First-principles data

low-density non-crystalline InGaZnO4 (mass density 5.53 g/cm³), O atom (bonded to 1 In, 2 Ga and 1 Zn; 3.67 Å from the defect) at an O vacancy (charge +2; the missing O was bonded to 1 Ga and 3 Zn; nearest metals Ga at 2.3 Å, Zn at 2.6 Å, Zn at 3.1 Å, Zn at 3.5 Å and Ga at 3.6 Å) by HSE06 on r2SCAN geometries (remark: such values missed their lab check; a learned potential made the glass) → ¹⁷O C_Q -3.10 MHz
α-quartz silicon(IV) oxide [No. 154], V_Si-H_i, charge 0, spin 1/2, about C1 symmetry, nucleus: Si with 4 O at 1.59 to 1.71 Å, 2.46 Å from the atom with the most spin by PBEsol on HSE06 geometries (remark: the isotropic part lacks core polarization) → Si-29 contact hyperfine constant 10.7 MHz, ²⁹Si anisotropic hyperfine parameter b (with A∥ = a + 2b) 0.73 MHz
amorphous HfO2 with 6.7 OH per nm², reaction O-H* + Hf(MeCp)2Me2 → O-Hf(MeCp)Me2* + MeCpH (Hf(MeCp)2Me2 = dimethylbis(methylcyclopentadienyl)hafnium) at a full inhibitor layer of (dimethylamino)trimethylsilane (bound by SiMe3(NMe2) + H* → SiC3H9* + C2H7N; 2.5 per nm²), less one molecule per cell,, 1.19 nm² cell, gas at 10 Pa by transition-state theory on optB88-vdW//r2SCAN+rVV10 (remark: not checked against measurements; one patch of a glass that a learned potential made; with estimated vibrations) → log10 of the rate constant from the adsorbed state in s⁻¹ at 250 °C -13.1
clean (0001) facet of Ru, reaction HfCp(OMe)3 → Hf(C5H5)(OMe)2* + OMe* (HfCp(OMe)3 = (cyclopentadienyl)trimethoxohafnium), lateral cell area 1.01 nm², under 10 Pa of gas by transition-state theory on optB88-vdW//r2SCAN+rVV10 (remark: r2SCAN+rVV10 missed its lab check on sticking probabilities; with estimated vibrations) → log10 of the rate constant from the adsorbed state in s⁻¹ at 250 °C 8.7
beta-trisilicon tetranitride, Cr_i defect, atoms exchanged with reservoirs of the pure elements by rev-vdW-DF2 with HSE06 band edges (remark: a lower state may be missing; not checked against measurements) → formation energy (E_F = E_g/2) 3.67 eV, most stable charge state with the Fermi level at midgap 1 e
Si(111) capped by a monolayer of H, one on each topmost Si, etch step (*Si)3SiH + MeOH(g) → (*Si)3Si(OCH3) + H2(g) (MeOH replacing H), 1.15 nm² surface cell by ωB97M-V//r2SCAN+rVV10 (remark: r2SCAN+rVV10 missed its lab check on barriers) → ΔE‡ relative to the adsorbed state 1.63 eV, E_TS − E_separated reactants 1.41 eV, reverse activation barrier relative to the adsorbed products 2.15 eV, max_(i<j) (E_j − E_i) along the reaction path, including desorption 1.63 eV